DFT results

Compound	Functional	Stable charge state at midgap Fermi level [e]
an adatom of Se on free-standing monolayer 2H-WS2	r2SCAN+rVV10	0.00